tetragonal Mg<sub>14</sub>GaSn [P4/mmm, tetragonal]; LAK; density of states within about 0.4 eV of the Fermi energy 0.374 states/eV per atom
Ta2PdSe6 [C2/m], neutral Ta-on-Pd antisite, 45-atom cell; r²SCAN-L; density of states within about 0.4 eV of the Fermi energy 0.250 states/eV per atom
monoclinic Y<sub>4</sub>BiAs<sub>2</sub>Se [P2/m, monoclinic], neutral interstitial bismuth (Bi<sub>i</sub>), calculated in a cell of 32 atoms; DFT (PBEsol); density of states within about 0.4 eV of the Fermi energy 0.282 states/eV per atom
tetragonal Nb<sub>3</sub>Mo<sub>9</sub>Al<sub>4</sub> [P-4m2, tetragonal]; AM05; density of states within about 0.4 eV of the Fermi energy 0.564 states/eV per atom